Simulation summary

- Al3Ni2 (space group R-3m, no. 166), (10-11)-oriented surface, slab thickness = 9.5 Å: DFT (PBE) (remark: doubtful: it includes the strain energy of another functional's geometry) γ_surf 1.45 J/m^2
- In5P4Sb (space group I-4m2, no. 119), (100)-oriented surface, slab thickness = 4.3 Å: PET-OMat-S (machine-learned potential) γ_surf 0.41 J/m^2
- Hf2Al3 (space group Fdd2), (100) surface, 4.7 Å film: DFT (r2SCAN) γ_surf 1.89 J/m^2
- Al2PAs (space group R3m, no. 160), (11-20)-oriented surface, slab thickness = 9.9 Å: DFT (PBE) γ_surf 0.79 J/m^2
- Ga2AlP3 (space group P3m1, no. 156), (11-20)-oriented surface, slab thickness = 3.8 Å: PET-MAD-S 1.6 (machine-learned potential) γ_surf 0.75 J/m^2
- C2Si (space group P3m1), (11-20) surface, 4.4 Å film: SCAN (remark: doubtful: it includes the strain energy of another functional's geometry) γ_surf 2.21 J/m^2
- GaAl2Sb3 (space group Imm2, no. 44), (100)-oriented surface, slab thickness = 6.5 Å: revPBE+D3 (remark: doubtful: it includes the strain energy of another functional's geometry) γ_surf 0.76 J/m^2
- CuAl (space group R-3m, no. 166), (11-20)-oriented surface, slab thickness = 6.9 Å: PET-MAD-S 1.6 (machine-learned potential) γ_surf 1.39 J/m^2
- ZrTiCoSi2 (space group I-4m2), (100) surface, 5.6 Å film: PET-OMat-S (machine-learned potential) γ_surf 1.87 J/m^2
- wurtzite gallium monoarsenide, (10-10)-oriented surface, slab thickness = 3.5 Å: PET-OMAD-S (machine-learned potential) γ_surf 0.51 J/m^2; vs experiment: GaAs (zinc-blende, F-43m): surface energy = 0.86 J/m² ((110) face)
- CoNiSi4 (space group P4/mmm), (101) surface, 9.2 Å film: PET-MAD-S 1.6 (machine-learned potential) γ_surf 1.47 J/m^2
- TlInBi2 (space group Pmma, no. 51), (100)-oriented surface, slab thickness = 7.2 Å: SevenNet-0 (machine-learned potential) γ_surf 0.21 J/m^2